At the PBEsol level, ilmenite-type MgTiO$_3$ shows a static dielectric constant ε$_0$ of 19.0. As measured, it has a static permittivity of 17 (ceramic, at 5 GHz).
According to r2SCAN, Sr$_2$Cu$_3$Ge (No. 166) has a V/N of 19.8 A^3/atom.
According to PBEsol, ordered In$_{0.5}$Ga$_{0.5}$ (No. 63) has a V/N of 21.9 A^3/atom.
At the PET-OMAD-S (machine-learned potential) level, ordered In$_3$SbSe$_{0.5}$S$_{1.5}$ (No. 38) (remark: doubtful: the cell and its end members may not have kept one structure) shows an alloy formation enthalpy from the I4/mmm parent compounds In$_3$SbSe$_2$ and In$_3$SbS$_2$ of 1.185 meV per atom.
At the MACE-MPA-0 (machine-learned potential) level, CaBi$_2$HfO$_6$ (No. 146) shows a V/N of 15.4 A^3/atom.
At the HISS level, SrTiSi$_2$O$_7$ (No. 63) shows a calculated lowest direct band-gap energy E$_{dir}$ of 6.943 eV.
According to WC, trigonal BaSi$_2$ (No. 164) (+2.4% uniaxial strain along [0001]) has a DOS within ~0.2 eV of E$_F$ of 0.341 states/eV per atom, a mean Fermi speed of 5.782 10⁵ m/s, a strain energy per atom of 2.526 meV per atom and an axial stress under uniaxial loading (tensile positive) of 1.397 GPa.
According to r2SCAN, HgTe (No. 136) has a density of 7.242 g/cm³, an average distance from each atom to its closest neighbor of 2.813 Å, a lattice constant a of 8.040 Å, a unit cell dimension c of 4.656 Å and a Te-site bond length averaged over the 4 nearest neighbours of 2.858 Å. In the lab, HgTe (zincblende, F-43m) shows a density of 8.08 g/cm³.
According to r2SCANh, RuGa$_2$ (No. 70) has a calculated band gap of 0.68 eV. In the lab, it shows a band gap of 0.42 eV (thermal gap).
According to PBEsol, Zr2TiNi (P4/mmm) (remark: without LO-TO splitting) has a highest-frequency Γ mode without LO–TO splitting of 250 1/cm.
At the PET-OMat-S (machine-learned potential) level, Al$_3$As$_2$Sb (No. 119) shows a G$_{Hill}$ of 34.39 GPa, a Hill Young's modulus E$_H$ of 86.66 GPa, a C$_{11}$ of 113.2 GPa, a C$_{12}$ of 23.44 GPa, a C$_{13}$ of 44.34 GPa and a C$_{33}$ of 90.59 GPa.
At the BLYP level, BaLaCu$_2$Zn$_2$ (No. 164) shows a V/N of 25.4 A^3/atom.
At the rVV10 level, InPbS$_3$ (No. 162) shows a calculated band gap of 0.00 eV.
According to PBEsol, ordered CrSn$_{1.5}$Ge$_{0.5}$ (No. 38) (remark: doubtful: it relaxed to a cell whose proportions differ from the given one's by over 8%) has a DOS within ~0.4 eV of E$_F$ of 0.584 states/eV per atom, a G$_{Hill}$ of 69.32 GPa, a Hill Young's modulus E$_H$ of 174.0 GPa, a highest Γ-point phonon frequency of the simulation cell of 255.6 1/cm, an alloy formation enthalpy from the I4/mmm parent compounds CrSn$_2$ and CrGe$_2$ of 43.81 meV per atom and a Hill-averaged Poisson ratio of 0.255.
At the LDA level, Mg$_3$Pt$_6$CoNi$_2$ (No. 12) (remark: doubtful: it includes the strain energy of another functional's geometry) shows an E$_f$ of -0.44 eV per atom.
According to PBEsol, Na2CdGeS4 (I-42m) has a static dielectric constant ε$_0$ of 14.3.